Computed values

r²SCAN predicts that SnHf4Ge3Te4 [P-42m] has a phonon-limited resistivity at room temperature along the most conductive direction (r2SCAN) of 13.20 μΩ-cm, a ρ_max/ρ_min over crystal directions in r2SCAN of 11.80, a phonon-limited resistivity at 77 K from the Ziman formula (r2SCAN) of 2.95 μΩ-cm, a temperature coefficient of the phonon-limited resistivity at room temperature in r2SCAN of 0.362 % per K, a Drude relaxation time at room temperature (r2SCAN) of 24.1 fs and a plasma energy ħω_p (r2SCAN) of 3.27 eV.
r²SCAN predicts that MoPt2O4 [C2/c] has a phonon-limited resistivity at room temperature along the most conductive direction (r2SCAN) of 5.70 μΩ-cm, a ρ_max/ρ_min over crystal directions in r2SCAN of 147.34, a phonon-limited resistivity at 77 K from the Ziman formula (r2SCAN) of 1.61 μΩ-cm, a temperature coefficient of the phonon-limited resistivity at room temperature in r2SCAN of 0.362 % per K, a Drude relaxation time at room temperature (r2SCAN) of 32.1 fs and a plasma energy ħω_p (r2SCAN) of 4.21 eV.